Simulation summary

AlN(10-10), with one NH2 on each top Al and one H on each top N, surface N atom (bonded to 2 H and Al, and to Mo of the adsorbate; donating an H bond to N; level with the adsorbate-free surface's top heavy atom) beside intact adsorbed MoO2Cl2, coverage 1.08 per nm²; r2SCAN+rVV10; shortest bond length N-H 1.02 Å; longest bond length N-H 1.03 Å; bond length N-Al 1.88 Å; bond length N-Mo (to the adsorbate) 2.22 Å; hydrogen-bond length from H to its acceptor (donated to N) 2.22 Å